* HfO₂ (amorphous, 6.7 surface OH per nm²), surface Hf atom (bonded to 6 O, and to F of the adsorbate; 3.3 Å below the adsorbate-free surface's top heavy atom) beside intact adsorbed CHF3, θ = 0.84 nm⁻²: r2SCAN ΔSCF on r2SCAN+rVV10 geometries (remark: its lab check passed, but had no case like this; one small patch, and a learned potential made the glass; its calibration, in a metal, may not carry over; less sure for a transition metal in a compound) Hf 4f7/2 XPS peak position on a binding-energy scale zeroed at the adsorbate-free surface's vacuum level and calibrated with one measured line 20.83 eV